DFT results

LaCl2I (space group No. 166)
functional: HSE06+D3(BJ)
calculated energy band gap: 3.8 eV